SrSc2HfO6 (P4/mmm) was studied in HSE06, where its calculated E_gap equals 2.97 eV.
Within AM05, Sc6WO12 (R-3) (+1% uniaxial strain along [1-100]) is found to have a calculated E_gap of 3.23 eV.
TaCo2 (Fd-3m) (no spin) was studied in PBEsol, where its calculated E_gap equals 0.00 eV.
Within BEEF-vdW, InBi3STe5 (Cm) is found to have a calculated E_gap of 1.02 eV.
LuMn4Cu3O12 (Im-3) was studied in PBEsol, where its calculated E_gap equals 0.00 eV.
Measurements on GaAs0.5Sb0.5 (alloy, F-43m) find a band gap of 0.81 eV. Ga2AsSb (Fdd2) (I-42d order) was studied in ωB97X, where its calculated E_gap equals 5.04 eV.
Mg2Sc3MnS8 (R-3m) was studied in PBEsol, where its calculated E_gap equals 0.00 eV.
Within vdW-DF2, Mg2AlBiO6 (R3) (-0.8% biaxial strain in the (0001) plane) is found to have a calculated E_gap of 1.92 eV.
Within HSE06, GaBP2 (P3m1) (+1.6% biaxial strain in the (11-20) plane, other dimensions held) is found to have a calculated E_gap of 0.93 eV.
Within PBEsol, NiRh2Ti3 (P-3m1) (on the lattice of NiRh2Al3) is found to have a calculated E_gap of 0.00 eV.
Ag2CoSiTe4 (I-42m) (+0.8% biaxial strain in the (001) plane) was studied in PBEsol+DMFT, where its calculated E_gap equals 0.00 eV.
Tl2MnSnTe4 (I-42m) was studied in SOGGA, where its calculated E_gap equals 0.49 eV.
Cu2SiSe3 (Cc) was studied in r2SCAN+D3(BJ), where its calculated E_gap equals 0.69 eV.
Y2FeAu (P4/mmm) (+1.5% biaxial strain in the (001) plane, other dimensions held) was studied in PBEsol, where its calculated E_gap equals 0.00 eV.
In2GaAl2N5 (I-4m2) was studied in LDA, where its calculated E_gap equals 0.95 eV.
MgCu2TiS4 (I-4) was studied in LDA, where its calculated E_gap equals 0.99 eV.
Within SCAN, NbW2 (Fd-3m) is found to have a calculated E_gap of 0.00 eV.
alpha-Mg2C3 was studied in PBEsol+D3(BJ), where its calculated E_gap equals 1.56 eV.
Zn2Pb2GeO8 (C2/m) (on the lattice of Zn2Sn2GeO8) was studied in PBEsol, where its calculated E_gap equals 0.68 eV.
SnPbAs2 (R3m) (+3.6% shear strain between [11-20] and [1-100]) was studied in HSE12, where its calculated E_gap equals 0.00 eV.
NbPt2Se4Te2 (Cm) (+1% uniaxial strain along [010]) was studied in HSE06, where its calculated E_gap equals 0.00 eV.
In3Al2B3P8 (P222) (-1% biaxial strain in the (010) plane) was studied in LDA, where its calculated E_gap equals 0.38 eV.
C22H4F8O2 (P-1) (at 2 GPa) was studied in HISS, where its calculated E_gap equals 2.56 eV.
TiSnTaSe6 (P3m1) was studied in optB88-vdW, where its calculated E_gap equals 0.00 eV.